{"compound": "KTl2PuF6", "space_group": "C2/m", "method": "r2SCAN", "mean electron mass [m_e]": 0.57}